compound	symmetry	case	method	remark	result
monoclinic Ni2Pt4Fe3	#12	-	hybrid DFT (HSE06)	-	calculated VBM–CBM gap 0.00 eV
rhombohedral AlAu4P10	#160	neutral missing P atom (V_P) (site 3 of 4), 30-atom cell	DFT (r2SCAN)	-	average outward relaxation of the first-neighbor shell around the defect -0.121 Å; largest atomic shift in the host crystal 0.414 Å
monoclinic ordered Zr0.5Ti0.5Si0.5Ge0.5	#6	-	DFT (r2SCAN)	-	a-axis length 5.238 Å; cell length b 3.708 Å; unit cell dimension c 7.415 Å
CoCl3	C2/m	Ir substituting for Co, 1 in 8	TM	doubtful: it includes the strain energy of another functional's geometry	substitution energy E_sub 0.91 eV